First-principles data

[DFT (r2SCAN)] MgLa₂SnO₆ in R3̄, #148, +1.6% uniaxial strain along [0001]: wavenumber of the lowest-lying optical phonon at the Brillouin zone centre (negative if imaginary) = -48.23 cm⁻¹, mean high-frequency relative permittivity = 4.269, mean long-wavelength refractive index = 2.066, Δn (ne − no) = -0.071
[DFT (r2SCAN)] In₄GaPAs₄ in Imm2, #44: wavenumber of the lowest-lying optical phonon at the Brillouin zone centre (negative if imaginary) = 45.37 cm⁻¹